DFT results

LDA gives Ti5CN4 in Immm, #71 (-2.4% [001] uniaxial strain) an electronic density of states near the Fermi level (within about 0.2 eV) of 0.376 states/eV per atom. PBE predicts that RuNbO4 in Cmmm (+3.6% uniaxial strain along [100], other dimensions held) has an electronic density of states near the Fermi level (within about 0.2 eV) of 0.805 states/eV per atom. PBE predicts that FeB-type TiSi (+1.5% [001] uniaxial strain) has an electronic density of states near the Fermi level (within about 0.2 eV) of 0.329 states/eV per atom, an energy relative to the unstrained structure of 2.686 meV/atom and an applied uniaxial stress (σ > 0 for tension) of 3.923 GPa. WC gives MnPtNi2 in Pmmm, #47 an electronic density of states near the Fermi level (within about 0.2 eV) of 1.318 states/eV per atom, a mean magnitude of the group velocity on the Fermi surface of 2.213 10⁵ m/s, a spin polarization P close to the Fermi level of -8.36 % and a maximum spin magnetic moment on a single atom of 3.408 Bohr magnetons. MS2 gives TiVC2 in R-3m, #166 an electronic density of states near the Fermi level (within about 0.2 eV) of 0.408 states/eV per atom and a mean magnitude of the group velocity on the Fermi surface of 4.253 10⁵ m/s. PBE gives Au2AgSn in Amm2 an electronic density of states near the Fermi level (within about 0.2 eV) of 0.286 states/eV per atom. r2SCAN+rVV10 predicts that Sc2V2IrCu in P4/mmm has an electronic density of states near the Fermi level (within about 0.2 eV) of 0.690 states/eV per atom. PBEsol predicts that NbTi2Al6 in C222, #21 (at the lattice parameters of NbW2Al6) has an electronic density of states near the Fermi level (within about 0.2 eV) of 1.074 states/eV per atom. PBE predicts that α-ZrSi (biaxial ε∥ = +1.5%, (010) plane) has an electronic density of states near the Fermi level (within about 0.2 eV) of 0.286 states/eV per atom, an energy relative to the unstrained structure of 6.368 meV/atom and an average in-plane stress (tensile positive) of 3.725 GPa. LDA gives CoCuSn2 in P-6m2, #187 (-2% [11-20] uniaxial strain) an electronic density of states near the Fermi level (within about 0.2 eV) of 0.714 states/eV per atom, an energy relative to the unstrained structure of 2.080 meV/atom and an applied uniaxial stress (σ > 0 for tension) of -1.811 GPa. LDA (VWN) gives SnIn2Te4 in R-3m, #166 an electronic density of states near the Fermi level (within about 0.2 eV) of 0.356 states/eV per atom. LAK predicts that GeGa2Te4 in R3m (+1.6% biaxial strain in the (0001) plane) has an electronic density of states near the Fermi level (within about 0.2 eV) of 0.218 states/eV per atom. PBE gives an atomically thin sheet of CoFePBr (at the lattice parameters of MnFePBr) an electronic density of states near the Fermi level (within about 0.2 eV) of 0.831 states/eV per atom, a spin polarization P close to the Fermi level of -17.77 % and a maximum spin magnetic moment on a single atom of 1.861 Bohr magnetons. r2SCAN+rVV10 predicts that rutile VO2 in P42/mnm (+2% uniaxial strain along [001], other dimensions held) has an electronic density of states near the Fermi level (within about 0.2 eV) of 0.469 states/eV per atom, a spin polarization P close to the Fermi level of 100 % and a maximum spin magnetic moment on a single atom of 1.127 Bohr magnetons. GFN1-xTB (tight binding) gives R8 Ge an electronic density of states near the Fermi level (within about 0.2 eV) of 0.090 states/eV per atom, a G_VRH of 33.97 GPa, a polycrystalline Young's modulus (Hill) of 85.68 GPa and a ΔE relative to P63/mmc of 148.7 meV/atom. Experiment gives Ge (Fd-3m) a shear modulus of 54.8 GPa and a Young's modulus of 131.7 GPa (298 K). r2SCAN predicts that TiCoAl2 in Fm-3m (on the lattice of FeCoAl2) has an electronic density of states near the Fermi level (within about 0.2 eV) of 0.756 states/eV per atom, a mean magnitude of the group velocity on the Fermi surface of 2.390 10⁵ m/s, a spin polarization P close to the Fermi level of 73.57 % and a maximum spin magnetic moment on a single atom of 0.695 Bohr magnetons. PBE gives rhombohedral Sb (+1.5% [0001] uniaxial strain) (remark: doubtful: the k-mesh, or the interpolation on it, may be too coarse) an electronic density of states near the Fermi level (within about 0.2 eV) of 0.071 states/eV per atom. r2SCAN predicts that Fe2CoPt2Ni3 in Pmm2 has an electronic density of states near the Fermi level (within about 0.2 eV) of 0.410 states/eV per atom, a spin polarization P close to the Fermi level of -31.11 % and a maximum spin magnetic moment on a single atom of 3.228 Bohr magnetons. rev-vdW-DF2 predicts that SnSiTe in P4/nmm, #129 (biaxial ε∥ = +1.6%, (001) plane) has an electronic density of states near the Fermi level (within about 0.2 eV) of 0.460 states/eV per atom and an average in-plane stress (tensile positive) of 1.562 GPa. PBE gives TiCuAl2 in P4/mmm, #123 an electronic density of states near the Fermi level (within about 0.2 eV) of 0.454 states/eV per atom and a mean magnitude of the group velocity on the Fermi surface of 4.589 10⁵ m/s. PBEsol+D3(BJ) predicts that GaN in P-6m2, #187 has an electronic density of states near the Fermi level (within about 0.2 eV) of 0.274 states/eV per atom and a mean magnitude of the group velocity on the Fermi surface of 5.026 10⁵ m/s. PBE gives GeC in Cm, #8 (-1.2% [010] uniaxial strain) an electronic density of states near the Fermi level (within about 0.2 eV) of 0.150 states/eV per atom, an energy relative to the unstrained structure of 1.794 meV/atom and an applied uniaxial stress (σ > 0 for tension) of -3.713 GPa. LAK predicts that Co2SiGe in Pmc2_1, #26 (-1.6% [100] uniaxial strain) has an electronic density of states near the Fermi level (within about 0.2 eV) of 0.573 states/eV per atom. rSCAN predicts that Sb4Se2STe3 in Cm, #8 (biaxial ε∥ = +4.5%, (010) plane) (remark: doubtful: the average over energy may be far from the value at the Fermi level itself, and can even change the other way) has an electronic density of states near the Fermi level (within about 0.2 eV) of 0.130 states/eV per atom.